{"formula": "Co2RuAl3", "sg": "P4/mmm", "xc": "MACE-MPA-0 (machine-learned potential)", "wavenumber of the lowest-lying optical phonon at the Brillouin zone centre (negative if imaginary) [cm-1]": 131.2}
{"formula": "ordered Ba0.5Ca0.5ZnGe", "sg": "P-3m1", "case": "on the lattice of BaCaZn2Sn2", "xc": "DFT (PBEsol)", "remark": "doubtful: it relaxed to a cell whose proportions differ from the given one's by over 8%", "near-Fermi-level density of states (DOS, window half-width ≈ 0.2 eV) [states/eV per atom]": 0.221}
{"formula": "In2SnSe5", "sg": "P1", "xc": "HSE06 hybrid DFT", "formation enthalpy [eV/atom]": -0.5}
{"formula": "InGa2Ge", "sg": "P4/mmm", "xc": "OFR2", "remark": "doubtful", "near-Fermi-level density of states (DOS, window half-width ≈ 0.2 eV) [states/eV per atom]": 0.381, "mean Fermi velocity ⟨v_F⟩ [10⁵ m/s]": 11.83}
{"formula": "BaScAu2", "sg": "P4/mmm", "xc": "r2SCAN meta-GGA", "near-Fermi-level density of states (DOS, window half-width ≈ 0.2 eV) [states/eV per atom]": 0.856, "mean Fermi velocity ⟨v_F⟩ [10⁵ m/s]": 4.113, "ħω_p (directional average) [eV]": 4.227, "ab-plane unscreened plasma frequency [eV]": 4.297, "Drude plasma energy ħω_p along the c axis [eV]": 4.084, "(ρλ)_avg over directions [10⁻¹⁶ Ω m²]": 11.76}
{"formula": "Sr2BN2Cl", "sg": "R-3m", "case": "on the lattice of Sr2BN2Br", "xc": "revTPSS", "calculated minimum direct energy gap [eV]": 2.912}
{"formula": "PtPdGeSi", "sg": "Pmn21", "xc": "vdW-DF-C09", "remark": "doubtful: it includes the strain energy of another functional's geometry", "formation enthalpy [eV/atom]": -0.5}
{"formula": "IrPdIn", "sg": "C2/m", "xc": "MACE-MPA-0 (machine-learned potential)", "formation enthalpy [eV/atom]": -0.1}
{"formula": "KAuSe", "sg": "Cmcm", "xc": "HSE06 hybrid DFT", "calculated minimum direct energy gap [eV]": 2.996}
{"formula": "Ba2Au", "sg": "Amm2", "xc": "HISS", "near-Fermi-level density of states (DOS, window half-width ≈ 0.2 eV) [states/eV per atom]": 0.716, "mean Fermi velocity ⟨v_F⟩ [10⁵ m/s]": 4.240}
{"formula": "ordered In0.25Al0.75P0.75As0.25", "sg": "Pmm2", "case": "at 3 GPa", "xc": "r2SCAN meta-GGA", "a [Å]": 3.936, "unit-cell parameter b [Å]": 3.936, "unit cell dimension c [Å]": 11.14, "density ρ [g/cm^3]": 3.500, "average nearest-neighbor distance [Å]": 2.385, "distance from phosphorus to the closest atom in its first coordination shell [Å]": 2.354}
{"formula": "Y2ScN3", "sg": "Immm", "xc": "PET-OMat-S+D3(BJ) (machine-learned potential)", "V/N [Å^3/atom]": 13}
{"formula": "Rb2CdF2Cl2", "sg": "I4/mmm", "xc": "WC", "V/N [Å^3/atom]": 24}
{"formula": "In5As4Sb", "sg": "R3m", "case": "+0.75% uniaxial strain along [11-20]", "xc": "PET-MAD-S 1.6 (machine-learned potential)", "remark": "without LO-TO splitting", "maximum zone-center phonon frequency (no LO-TO splitting) [cm-1]": 224}
{"formula": "ordered Si0.5Ge0.125Sn0.375", "sg": "R3m", "case": "-2% biaxial strain in the (0001) plane", "xc": "PET-OMAD-S (machine-learned potential)", "V/N [Å^3/atom]": 25}
{"formula": "NbVMo2", "sg": "Fm-3m", "xc": "HSE06 hybrid DFT", "K_0 [GPa]": 242}
{"formula": "AuAl", "sg": "P213", "xc": "r2SCAN-L", "V/N [Å^3/atom]": 17}
{"formula": "IrAgCu2Al4", "sg": "Cmm2", "xc": "DFT (PBEsol)", "wavenumber of the lowest-lying optical phonon at the Brillouin zone centre (negative if imaginary) [cm-1]": 75.06, "electron-phonon coupling strength λ": 0.533, "mean free path l_e of conduction electrons at room temperature [nm]": 5.810}
{"formula": "La5YSc2O12", "sg": "P1", "xc": "HSE06 hybrid DFT", "calculated energy band gap [eV]": 5.7}
{"formula": "Ni2CuIn", "sg": "P4/mmm", "xc": "DFT-LDA", "near-Fermi-level density of states (DOS, window half-width ≈ 0.2 eV) [states/eV per atom]": 0.329, "mean Fermi velocity ⟨v_F⟩ [10⁵ m/s]": 4.613}
{"formula": "TiNbGe", "sg": "Pmmn", "xc": "DFT (PBEsol)", "polycrystalline P-wave velocity [km/s]": 5.649, "isotropic aggregate V_S [km/s]": 2.781, "Debye temperature from elastic constants [K]": 364.5}
{"formula": "FePb2", "sg": "Fmmm", "xc": "DFT-LDA", "remark": "doubtful: it includes the strain energy of another functional's geometry", "formation enthalpy [eV/atom]": 0.3}
{"formula": "BeZnTe2", "sg": "P3m1", "case": "-2.25% biaxial strain in the (0001) plane, other dimensions held", "xc": "r2SCAN meta-GGA", "strain energy [meV per atom]": 11.68, "average in-plane stress (tensile positive) [GPa]": -3.328}
{"formula": "CaAu5", "sg": "F-43m", "xc": "TPSS", "near-Fermi-level density of states (DOS, window half-width ≈ 0.4 eV) [states/eV per atom]": 0.350}
{"formula": "layered LiMoO2", "sg": "R-3m", "case": "at 6 GPa", "xc": "PET-OMat-S (machine-learned potential)", "wavenumber of the lowest-lying optical phonon at the Brillouin zone centre (negative if imaginary) [cm-1]": 276.9}
{"formula": "Sc3GaO", "sg": "Pm-3m", "xc": "r2SCAN meta-GGA", "V/N [Å^3/atom]": 16}
{"formula": "ordered PbSe0.8Te0.2", "sg": "R-3m", "xc": "r2SCAN meta-GGA", "remark": "doubtful", "directionally averaged hole effective mass (harmonic mean) [m₀]": 0.138}
{"formula": "AlBNAs", "sg": "R3m", "case": "-3% biaxial strain in the (11-20) plane, other dimensions held", "xc": "MS2", "calculated energy band gap [eV]": 0.3}
{"formula": "Ta2V3Mn", "sg": "R-3m", "xc": "DFT (PBEsol)", "wavenumber of the lowest-lying optical phonon at the Brillouin zone centre (negative if imaginary) [cm-1]": 160.6}
{"formula": "CsRb2InCl4", "sg": "P2/m", "xc": "r2SCAN meta-GGA", "remark": "doubtful", "directionally averaged hole effective mass (harmonic mean) [m₀]": 2.435}
{"formula": "V2WC2", "sg": "R3m", "xc": "HSE06 hybrid DFT", "calculated energy band gap [eV]": 0.0}
{"formula": "TiAg3S4", "sg": "P-43m", "xc": "DFT (PBEsol)", "formation enthalpy [eV/atom]": -0.5}